Simulation summary

With r2SCAN, we obtain for WS$_{3}$ (P4/nmm) (remark: doubtful: it includes the strain energy of another functional's geometry) a ΔE (vs. P6/mmm phase) of -56.33 meV/atom.